Calculated properties

Within a calculation of effective masses (r2SCAN on HSE06's structure, without spin-orbit coupling), InAlTeO6 (space group P312) (remark: or more) is found to have an interband spacing to the next-higher band at the electron band edge of 5.00 eV and a smallest r2SCAN-calculated vertical energy difference between the electron band and the next band near the CB edge of 5.00 eV.
Within GGA-PBEsol, orthorhombic potassium lithium antimonide KLi4Sb4 (space group Immm, No. 71) is found to have a mass per unit volume of 4.47 g/cm³ and an electronic DOS g(E_F) of 0.28 per eV per atom.
Within r2SCAN+rVV10, orthorhombic B3LuO6 (space group Ibam, No. 72) is found to have a mass per unit volume of 5.35 g/cm³, a ΔE vs. competing phases of 39 meV/atom and a cohesive energy (E_coh) of 7.04 eV per atom.
Within vdW-DF-cx, tetragonal barium zinc tin sulfide BaZnSnS4 (space group I-4, No. 82) is found to have a mass per unit volume of 3.99 g/cm³. In the lab, BaZnSnS4 (orthorhombic, Fdd2) shows a density of 4.019 g/cm³ (calculated from X-ray cell).
Within evGW0, TaO(AsO4) (space group Pnma) is found to have a computed energy gap of 6.58 eV.
Within r²SCAN, rhombohedral AsTe2Zr2 (space group R-3m, No. 166) is found to have a flat-surface absorptance averaged over the solar spectrum of 56 %, a localised surface plasmon Q factor (−ε_1/ε_2) for 633 nm light of 0.00, a reflectivity at 633 nm of 40 %, a reflectance difference between polarizations at 633 nm of 16 points and a ratio of the second-largest to the largest principal plasma energy of 1.
Within HSE, trigonal ordered PbMg0.5Zn0.5Te2 (space group P3m1, No. 156) is found to have a computed direct gap E_g^dir of 1.63 eV.
PN2H (space group Cc) was studied in r2SCAN+rVV10, where its mean atomic volume equals 9.4 Å³/atom.
tetragonal Ba-Au-Tl compound BaAuTl3 (space group I4mm, No. 107) was studied in r2SCAN+rVV10, where its computed energy gap equals 0.00 eV.
Within G0W0 with spin-orbit coupling, orthorhombic BiBrO2Sr (space group Cmcm, No. 63) is found to have a computed energy gap of 4.75 eV.
trigonal lead aluminum oxide Pb4Al2O7 (space group P-3m1, No. 164) was studied in HSE, where its computed energy gap equals 3.26 eV.
senarmontite (O3Sb2) was studied in r²SCAN, where its high-frequency dielectric constant ε_∞ (r2SCAN) equals 4.10.
PbZrS2 (space group P63/mmc) was studied in GGA-PBEsol, where its ρ(300 K) equals 40.7 μΩ-cm.
rhombohedral MgO6TeZn2 (space group R3, No. 146) was studied in r²SCAN, where its mean atomic volume equals 10.6 Å³/atom.
Within r2SCAN+rVV10, RbCaH2F (space group P4/mmm) is found to have a computed energy gap of 3.50 eV.
Within vdW-DF-cx, hexagonal As4BrKO6 (space group P6/mmm, No. 191) is found to have a mass per unit volume of 3.99 g/cm³ and a ΔE vs. competing phases of -39 meV/atom.
monoclinic sodium silver tin oxide Na3AgSn2O6 (space group C2/m, No. 12) was studied in r²SCAN, where its bulk modulus B_0 equals 99 GPa.
Within r2SCAN+rVV10, rhombohedral yttrium iodide YI3 (space group R-3, No. 148) is found to have a lowest optical phonon frequency at Γ of 38 cm⁻¹, a highest zone-centre vibrational frequency including the LO shift of 208 cm⁻¹ and a minimum eigenvalue of the static dielectric tensor of 4.55.
rhombohedral silver scandium sulfide AgScS2 (space group R-3m, No. 166) was studied in HSE, where its heat of formation equals -1.38 eV per atom.
LaZnIn3 (space group I4mm) was studied in r²SCAN, where its mass per unit volume equals 7.30 g/cm³, its ΔE vs. competing phases equals 29 meV/atom and its electronic DOS g(E_F) equals 0.23 per eV per atom.
hexagonal FHLi4Pd2 (space group P-6m2, No. 187) was studied in r²SCAN, where its heat of formation equals -1.05 eV per atom.
Within GGA-PBEsol, orthorhombic As5Ge2La7 (space group Cmmm, No. 65) is found to have a direction-averaged CLTE (PBEsol, full QHA, T = 300 K) of 10.3 ×10⁻⁶ K⁻¹, a PBEsol thermal expansion mode cancellation ratio −α_neg/α_pos at 300 K of 0.0 % and a mean linear CTE mismatch vs 8 × 10⁻⁶/K (300–1000 K, PBEsol) of 2.1 ×10⁻⁶ K⁻¹.
Within HSE, rhombohedral magnesium scandium tantalum oxide Mg2ScTaO6 (space group R3, No. 146) is found to have a computed energy gap of 6.12 eV.
Within r2SCAN+rVV10, averaged at 300 K, beta-Cu2HgI4 (space group I-42m, No. 121) is found to have an avg. m_h* of 1.06 m_e.
Within r²SCAN, Sr2FeRuO4 (space group I4/mmm) is found to have a computed energy gap of 0.25 eV.
Within r²SCAN, hexagonal calcium gallium phosphide CaGa2P2 (space group P63/mmc, No. 194) is found to have a mass per unit volume of 3.83 g/cm³, a ΔE vs. competing phases of -34 meV/atom and a cohesive energy (E_coh) of 3.72 eV per atom. When it is measured, the density is 3.853 g/cm³ (hexagonal, single crystal, 200 K, X-ray density).
orthorhombic tantalum nickel telluride TaNiTe5 (space group Cmcm, No. 63) was studied in r2SCAN+rVV10, where its free-carrier plasma frequency along the direction where it is highest equals 4.13 eV and its average in-plane plasma frequency equals 3.52 eV.
Within r²SCAN, Tl2BaW2O8 (space group R-3m) is found to have a mean atomic volume of 18.2 Å³/atom.
Within r2SCAN+rVV10, shandite Rh3S2Sn2 is found to have a heat of formation of -0.57 eV per atom.
Within r2SCAN, for the best-conducting or the mean polarisation, orthorhombic scandium nickel silicide ScNiSi (space group Pnma, No. 62) is found to have an E_pl of the lowest plasmon mode (best-conducting or average polarization) of 16.99 eV.
Within r²SCAN, Ca3Y5P4 (space group R-3m) is found to have a heat of formation of -1.23 eV per atom.
monoclinic AsKS2 (space group Cc, No. 9) was studied in r2SCAN+rVV10, where its mean atomic volume equals 27.6 Å³/atom.